2H-WTe2 (space group P6_3/mmc, no. 194), nanosheet, 1-layer slab; r²SCAN+rVV10; ionization energy 4.86 eV
GaN, (10-10) surface plane, 5.6 Å slab; HSE06@PBE; ionization energy 6.58 eV; vs observed: GaN (P63mc): ionisation energy 7.5 eV (p-type; sum of electron affinity and band gap)
WSSe (space group P-3m1, no. 164), nanosheet, 4-layer; LDA; ionization energy 4.43 eV
Cu3AgO2 (space group R-3m, no. 166), (0001) surface plane, 6.2 Å slab; GGA-PBE; ionization energy 5.45 eV
ordered Sc0.5Al0.5N (space group R-3m, no. 166), (10-10) surface plane, 5.3 Å slab; r²SCAN; ionization energy 4.62 eV
2H-MoTe2, nanosheet, 1-layer slab; rev-vdW-DF2; ionization energy 5.09 eV; vs observed: MoTe2 (P63/mmc): ionisation energy 4.9 eV ((0001) face, photoemission)
ordered SnS0.5Se0.5 (space group Pmn2_1, no. 31), (1 0 0) surface plane, 8.2 Å slab; HSE; ionization energy 5.46 eV
Al2NP (space group P3m1, no. 156), (11-20) surface plane, 5.2 Å slab; GGA-PBEsol; ionization energy 5.41 eV
LiBeAs (space group P4/nmm), (100) surface, 11.3 Å film; HSE06@PBE; ionization energy 4.52 eV
ordered GeTe0.75Se0.25, nanosheet; LDA; ionization energy 4.31 eV
tetragonal HfSrO3, (1 0 0) surface plane, 8.6 Å slab; GGA-PBEsol; ionization energy 5.98 eV
TlCsI2 (space group P-3m1, no. 164), (10-10) surface plane, 18.0 Å slab; GGA-PBE; ionization energy 5.54 eV